Simulation summary

We ran PET-MAD-S 1.6 (machine-learned potential) on Ru$_3$OsTe$_4$Se$_4$ (#12) and found that its compression modulus is 111 GPa.
When BaSr$_2$Ca$_3$ (#123) is calculated with PBEsol, the compression modulus is 14 GPa.
When FrAgS (#63) is calculated with PET-MAD-S 1.6 (machine-learned potential), the compression modulus is 12 GPa.
We ran Stillinger-Weber (force field) on ordered ZnS$_{0.8}$Se$_{0.2}$ (#82) and found that its compression modulus is 79 GPa.
When ordered In$_{0.875}$Al$_{0.125}$P (#42) is calculated with PBEsol, the compression modulus is 69 GPa.
We ran PBEsol on BaYPd$_2$Ga$_2$ (#164) and found that its compression modulus is 64 GPa.
We ran PET-MAD-S 1.6 (machine-learned potential) on double perovskite Ba$_2$MgMoO$_6$ and found that its compression modulus is 128 GPa.
We ran MACE-MPA-0 (machine-learned potential) on SrRh2As2 (P21/c) and found that its compression modulus is 60 GPa.